DFT results

Calculations on Pd2AsPBr2 (P21, monoclinic) with LAK (remark: doubtful: it includes the strain energy of another functional's geometry) yield an enthalpy of mixing ΔH_mix from the P212121 end members PdPBr and PdAsBr of -16.84 meV per atom.